Computed values

amorphous In-Ga oxide (In:Ga = 1:1), nearest metal to an H on metal at an O vacancy holding one H (charge -1; with two electrons trapped on metals)
functional: LAK ΔSCF on r²SCAN geometries
remark: not checked against measurements; a learned potential made the glass; without the cell's charged background, about 0.2 eV higher per unit of positive charge; some sites may ionize in a larger cell; some sites aren't minima in HSE06; some sites include a lasting rearrangement of the glass; most sites are probably less stable than at charge +1
average Ga 2p binding energy shift for 18 sites occupied by Ga, with respect to the Ga average in the defect-free film: -0.13 eV
minimum Ga 2p core-level shift (CLS) across 18 Ga sites, referenced to the mean Ga binding energy in the defect-free film: -0.78 eV
ΔBE(Ga 2p) relative to the Ga mean in the defect-free film (max of 18 Ga sites): 0.64 eV
average Ga 2p BE shift for the 14 sites with 3 O and 1 H nearest neighbors (vs. the Ga mean in the defect-free film): -0.12 eV
average Ga 2p BE shift for the 4 sites with 4 O and 1 H nearest neighbors (vs. the Ga mean in the defect-free film): -0.17 eV